Computed values

beta-Sn3N4(0001) surface, 8.6 Å thick film
functional: BLYP
EA: 5.5 eV

In5GaAs6 in Cm
functional: LDA
cell volume per atom: 27 Å^3/atom

GeSc2Te2S2 in I-4m2
functional: LDA
heat of formation: -1.1 eV per atom

PaSO in F-43m, (110) surface, 10.5 Å film
functional: MACE-MPA-0 (machine-learned potential)
E_surf: -1.0 J/m^2